First-principles data

r²SCAN+U+rVV10 predicts that monoclinic O7TiW2 (space group P2_1/c, monoclinic) (remark: the magnetic order is undecided) has a net magnetic moment μ of 0.2 Bohr magnetons per atom.
r²SCAN+U gives orthorhombic AsH4Mn3O8 (space group Pnma, orthorhombic) a net magnetic moment μ of 0.0 Bohr magnetons per atom.
DFT-HSE06 gives triclinic Cs4NNaPbS3 (space group P-1, triclinic) a net magnetic moment μ of 0.0 Bohr magnetons per atom.
DFT-r2SCAN gives rhombohedral Fe2Rh3Si (space group R-3m, rhombohedral) a net magnetic moment μ of 0.0 Bohr magnetons per atom.
DFT-r2SCAN predicts that AuScO (space group Pbam) has a net magnetic moment μ of 0.0 Bohr magnetons per atom.
DFT-r2SCAN gives SrYO2 (space group P21/m) a net magnetic moment μ of 0.0 Bohr magnetons per atom.
DFT-r2SCAN predicts that monoclinic GeMoO4 (space group P2_1, monoclinic) has a net magnetic moment μ of 0.0 Bohr magnetons per atom.
DFT-r2SCAN gives Ti4Cr2AlSn (space group I-42d) a net magnetic moment μ of 0.1 Bohr magnetons per atom.
r²SCAN+U gives triclinic Mn4O7 (space group P-1, triclinic) (remark: the magnetic order is undecided) a net magnetic moment μ of 0.0 Bohr magnetons per atom.
r²SCAN+U gives Co3FeF12 (space group P-1) (remark: the magnetic order is undecided) a net magnetic moment μ of 0.0 Bohr magnetons per atom.
DFT-r2SCAN predicts that rock-salt MnN (space group Fm-3m) has a net magnetic moment μ of 0.0 Bohr magnetons per atom.
r²SCAN+rVV10 predicts that tetragonal CaCuLi3Te3 (space group I-4m2, tetragonal) has a net magnetic moment μ of 0.0 Bohr magnetons per atom.